Simulation summary

## tetragonal BaAg4Sb2(1 0 0) (P42/mnm, no. 136), 12.7 Å film
MS-B86bl results
electronic DOS in a window of about ±0.2 eV centered on the Fermi energy: 0.278 states/eV per atom

## tetragonal LaYSbO2(1 0 0) (I4mm, no. 107), 3.9 Å film
PBEsol results
electronic DOS in a window of about ±0.2 eV centered on the Fermi energy: 0.407 states/eV per atom

## orthorhombic Ba3Au (Cmcm, no. 63)
TM results
electronic DOS in a window of about ±0.2 eV centered on the Fermi energy: 1.316 states/eV per atom

## monoclinic NbW4(1 1 0) (C2/m, no. 12), 12.7 Å film
PBEsol results
electronic DOS in a window of about ±0.2 eV centered on the Fermi energy: 0.648 states/eV per atom

## tetragonal Cu8As(1 1 0) (I4/mmm, no. 139), 10.8 Å film
r2SCAN results
electronic DOS in a window of about ±0.2 eV centered on the Fermi energy: 0.315 states/eV per atom

## hexagonal BaMg3(0001) (P63/mmc, no. 194), 10.7 Å film
SCAN+rVV10 results
electronic DOS in a window of about ±0.2 eV centered on the Fermi energy: 0.901 states/eV per atom

## CrPt5, (010) film, about 12 Å thick
HSE06 results
electronic DOS in a window of about ±0.2 eV centered on the Fermi energy: 0.661 states/eV per atom
spin polarization near the Fermi level: 27.36 %
maximum local spin moment: 3.154 μ_B

## hexagonal HfN(10-10) (P63/mmc, no. 194), 13.5 Å film
MS-B86bl results
electronic DOS in a window of about ±0.2 eV centered on the Fermi energy: 0.329 states/eV per atom

## rhombohedral Au7Ag6(10-11) (R-3m, no. 166), 9.3 Å film
PBEsol results
remark: doubtful: the k-mesh, or the interpolation on it, may be too coarse
electronic DOS in a window of about ±0.2 eV centered on the Fermi energy: 0.258 states/eV per atom

## hexagonal Ti3Mo3Ge2Si(10-10) (P-62m, no. 189), 12.0 Å film
LDA results
electronic DOS in a window of about ±0.2 eV centered on the Fermi energy: 0.844 states/eV per atom

## monoclinic Au3Ag4In2(0 0 1) (C2/m, no. 12), 8.2 Å film
LDA results
remark: doubtful
electronic DOS in a window of about ±0.2 eV centered on the Fermi energy: 0.329 states/eV per atom

## Zr6In2N (Fm-3m)
optPBE-vdW results
electronic DOS in a window of about ±0.2 eV centered on the Fermi energy: 1.230 states/eV per atom

## orthorhombic MoCoGe(0 0 1) (Pnma, no. 62), 13.9 Å film
HSE06 results
electronic DOS in a window of about ±0.2 eV centered on the Fermi energy: 0.509 states/eV per atom

## IrCo2Al4 (R-3m), (0001) surface, 19.4 Å film
rev-vdW-DF2 results
electronic DOS in a window of about ±0.2 eV centered on the Fermi energy: 0.589 states/eV per atom

## MoIr8 (I4/mmm)
r2SCAN+SOC results
electronic DOS in a window of about ±0.2 eV centered on the Fermi energy: 0.744 states/eV per atom

## tetragonal Sc2RuZn4(1 0 0) (P4/nmm, no. 129), 13.4 Å film
r2SCAN+SOC results
electronic DOS in a window of about ±0.2 eV centered on the Fermi energy: 0.263 states/eV per atom

## triclinic SnHgS2(0 1 0) (P-1, no. 2), 10.4 Å film
HSEsol results
electronic DOS in a window of about ±0.2 eV centered on the Fermi energy: 0.317 states/eV per atom

## tetragonal RhCo(1 1 0) (I41/amd, no. 141), 9.0 Å film
LDA results
electronic DOS in a window of about ±0.2 eV centered on the Fermi energy: 1.889 states/eV per atom
spin polarization near the Fermi level: -12.42 %
maximum local spin moment: 1.833 μ_B

## monoclinic RhCo3Ni2Al6(0 0 1) (C2/m, no. 12), 12.2 Å film
r2SCAN results
electronic DOS in a window of about ±0.2 eV centered on the Fermi energy: 0.377 states/eV per atom
spin polarization near the Fermi level: 17.37 %
maximum local spin moment: 1.124 μ_B

## rhombohedral RhPdO2(10-10) (R-3m, no. 166), 3.5 Å film
HISS results
electronic DOS in a window of about ±0.2 eV centered on the Fermi energy: 0.533 states/eV per atom

## tetragonal CaAu4Ag2 (I4/mmm, no. 139)
r2SCAN results
electronic DOS in a window of about ±0.2 eV centered on the Fermi energy: 0.305 states/eV per atom

## CaYAuAg (F-43m)
rMS-RPBEl results
electronic DOS in a window of about ±0.2 eV centered on the Fermi energy: 0.667 states/eV per atom
mean magnitude of the group velocity on the Fermi surface: 6.008 10⁵ m/s

## rhombohedral Pd5Ni(10-10) (R32, no. 155), 8.1 Å film
GAM results
electronic DOS in a window of about ±0.2 eV centered on the Fermi energy: 1.676 states/eV per atom
spin polarization near the Fermi level: -77.02 %
maximum local spin moment: 1.043 μ_B

## tetragonal Co2Pd2Ni(1 1 0) (I4mm, no. 107), 5.5 Å film
HSE06 results
electronic DOS in a window of about ±0.2 eV centered on the Fermi energy: 0.233 states/eV per atom
spin polarization near the Fermi level: 6.39 %
maximum local spin moment: 2.327 μ_B